Compound	Space group	Case	Theory	Remark	Result
isolated neutral Xe–Ba atom pair	-	zero of energy at infinitely separated atoms, lowest electronic state obtained	scalar-relativistic r2SCAN	not checked against measurements	V(r = 0.8 Å) 818.5 eV; V(r = 0.9 Å) 533.1 eV; V(r = 1 Å) 356.4 eV; V(r = 1.1 Å) 247.5 eV; V(r = 1.2 Å) 176.9 eV; V(r = 1.3 Å) 128.9 eV
amorphous SiO2 with 4.1 OH/nm²	-	reaction O-H* + Ir(acac)3 → O-Ir(acac)2* + Hacac (Ir(acac)3 = tris(acetylacetonato)iridium) at a full inhibitor layer of (dimethylamino)trimethylsilane (bound by SiMe3(NMe2) + H* → SiC3H9* + C2H7N; 2.8 per nm²), 1.45 nm² of surface per supercell	rev-vdW-DF2//r2SCAN+rVV10	not checked against measurements; crowded by its periodic images; from a constrained structure, not a true saddle; one patch of a glass that a learned potential made; the slab has a lower form	ETS − EIS, with the adsorbed state as initial state (IS) 5.01 eV
unsupported (101) nanosheet comprising 8 cationic layers of t-HfO2 (P42/nmc)	-	4 O removed from each face of the 45 Å² slab cell with 2 F added for each one, indexed using cell edges of 3.6, 3.6 and 5.2 Å	r2SCAN+rVV10	not checked against measurements; it may have no barrier to the lower form; only metastable	average bond length in cation layer 7 from the surface with the higher vacuum level 2.112 Å; average bond length in cation layer 8 from the surface with the higher vacuum level 2.115 Å
adsorbed CH3Br on Si-terminated Mo3Si(110)	-	-	optB88-vdW//rev-vdW-DF2	the same calculation in rev-vdW-DF2 missed its lab check	Ead (negative = bound) -0.62 eV; ΔE_form with CH4, HBr and H2 gases as the energy reference 0.11 eV
outward migration of atomic nitrogen at the silicon-terminated (021) surface of ZrSi2	-	axes c < a < b, 1.6 N atoms/nm², from its most stable site up to 2.58 Å deep to that on the surface	RPBE on rescaled rev-vdW-DF2 geometries	not checked against measurements; a host atom moved far off its site	overall activation barrier Ea (not ZPE-corrected) 0.25 eV
wurtzite GaN	P63mc	Be on Ga's site, charge -1	HSE06 hybrid DFT	-	Be self-force constant along the softest principal axis 9.6 eV/Å²; on-site IFC of Be (intermediate axis) 9.8 eV/Å²; largest eigenvalue of the on-site force-constant matrix of Be 9.8 eV/Å²
Σ17 STGB with boundary plane (223) and tilt axis [1-10] in cubic-diamond Si	-	-	r2SCAN meta-GGA	not checked against measurements; a lower structure may exist; the cut leaves faces that lie above the crystal's plain ones; may depend on the cell's size	W_sep 2.72 J/m²
L12 CuAu3	-	r2SCAN-optimized geometry	PBEsol + Boltzmann transport with a constant relaxation time	the same calculation in r2SCAN missed its lab check on Hall coefficients for a constant mean free path	ordinary RH (295 K, B → 0) -0.672 ×10⁻¹⁰ m³/C